gallium zinc oxide (amorphous, 2 Ga per 1 Zn), H atom (neighbours Ga at 1.58 Å (which has 2 O), Zn at 1.69 Å (3 O); nearest O at 2.22 and 2.42 Å) at an O vacancy holding one H (charge -1; as H on metal; the missing O was bonded to 2 Ga and 1 Zn; nearest metals Ga at 1.3 Å, Ga at 2.0 Å, Zn at 2.1 Å, Ga at 3.1 Å and Ga at 3.3 Å)
functional: LAK on r2SCAN geometries
remark: such values missed their lab check, which had only other elements; a learned potential made the glass; metals trap two of the electrons, and in HSE06 such forms are almost never as stable as charge +1
NQCC C_Q for ²H: 0.095 MHz
quadrupole asymmetry parameter η: 0.24

gas-phase dissociative ionization e⁻ + InMe(OH2) → In(OH2) + CH3⁺ + 2 e⁻
functional: CCSD(T)//ωB97X-D3(BJ)
remark: not checked against measurements
thermochemical reaction threshold ΔE(0 K): 12.12 eV

single H2O inserted as an intact molecule or an OH pair into a low-density (5.24 g/cm³) a-InGaZnO4 model, at a site beside a void where it rests at charge 0 as two hydroxyls, with O bonded to In at 2.06 Å, In at 2.09 Å, and O bonded to Zn at 2.02 Å, In at 2.33 Å, In at 2.38 Å
functional: DD-PBE0
remark: a learned potential made the glass; not checked against measurements, and a related check on crystals missed; one site in one model
energy difference ΔE (two hydroxyls minus intact molecule): -0.49 eV

aqueous cleavage of the Si-N bond of Si(NH2)3-NHSiH3 (a cluster model of silicon nitride) by acetic acid, 3 additional explicit H₂O, etchant at 1 mol L⁻¹, associative reaction path
functional: r2SCAN-D4/SMD//B3LYP-D4
remark: this method missed its lab check; in ωB97M-V/SMD it lies below a neighboring minimum, so is no barrier from that side
relative Gibbs energy of TS4 (hydrogen transfer, 25 °C, separated reactants taken as zero): 10.0 kJ mol⁻¹
TS5 Gibbs free energy w.r.t. reactants at infinite separation (H transfer, 25 °C): 13.3 kJ mol⁻¹

c-CCHCHCHCHCH/Ir(211)
functional: rev-vdW-DF2
remark: this method missed its lab check
ΔEf [CH4(g)/H2(g) reference]: 4.57 eV

gas-phase abstraction Ru(PhEt)(chd) + OH → Ru(cyclo[C(CHCH3)CHCHCHCHCH])(chd) + H2O, PhEt: ethylbenzene, chd: 1,3-cyclohexadiene
functional: ωB97X-D3(BJ)
q_Hirshfeld(Ru) in product 1: 0.33 e
new O–H bond length in the second product: 0.96 Å
BO_Mayer(O–H) of the new bond in product 2: 1.00
q_Hirshfeld(O) in product 2: -0.33 e

MoO2Cl adsorbed on Mo/Si-terminated tetragonal MoSi2(110)
functional: detailed balance with unit sticking on optB88-vdW//rev-vdW-DF2
remark: the same calculation in rev-vdW-DF2 missed its lab check on binding energies
log10(k_des/s⁻¹) at 200 °C: -27.9
log10(k_des/s⁻¹) at 300 °C: -19.8
log10(k_des/s⁻¹) at 400 °C: -14.2

diamond cubic silicon, substitutional vanadium impurity, charge 0, spin 1/2, about D2d symmetry, nucleus: Si with 3 Si at 2.35 Å and 1 V at 2.45 Å, 2.45 Å from the atom with the most spin, mean of 4 alike
functional: HSE06 hybrid DFT
remark: the ground state is unsure; sensitive to the k-mesh; the isotropic part lacks core polarization
²⁹Si HFC Axx (principal value of smallest magnitude): 84.0 MHz
²⁹Si hyperfine parameter A2 (principal values ordered by magnitude): 85.5 MHz
²⁹Si HF tensor principal value Aii (largest in magnitude): 123 MHz

amorphous indium gallium oxide (1:2 In:Ga) with one O replaced by N, substitution at O sites coordinated to 2 In and 1 Ga, mean of 4 sites
functional: HSE06 hybrid DFT
remark: a learned potential made the glass; not checked against measurements, and a related check on crystals missed; a single hole may be bound too weakly
donor ionization energy (0/1+): 1.18 eV
charge-state transition level (1−/0) under the CBM: 0.95 eV
charge-state transition level (0/1+) referenced to the VBM: 1.70 eV
acceptor ionization energy (1−/0): 1.94 eV

the reaction BH3* → BH2* + H* on Mo(110) precovered with 8.0 O per nm², 1.12 nm² cell
functional: rev-vdW-DF2
remark: this method missed its lab check on clean surfaces' barriers
reverse reaction barrier with respect to separately adsorbed products: 0.43 eV
ΔETS relative to the clean surface (gas-phase reference for both): 0.76 eV

bare Ru(0001), ordered monolayer of the thiol C12H26S (R-SH → RS* + ½ H2, R = dodecyl), 5.29 molecules per nm², 1 per cell
functional: rev-vdW-DF2
remark: this kind of calculation missed its lab check; such tilts were far too large
tilt angle of the tails relative to the surface normal: 2 deg

amorphous In-Ga-Zn oxide (In:Ga:Zn = 1:2:1), O atom (neighbours Ga at 1.83 Å (which has 4 O), Ga at 1.85 Å (4 O), In at 2.32 Å (6 O)), defect-free, quenched sample 4
functional: r2SCAN ΔSCF
remark: not checked against measurements; a learned potential made the glass
O 1s XPS binding energy shift vs. the mean over O atoms in the defect-free film: 0.23 eV